At the r²SCAN+D3(BJ) level, Mg₂Cd₃SSe₄ (R3m) shows an average high-frequency dielectric constant of 5.336 and a directionally averaged long-wavelength refractive index of 2.310.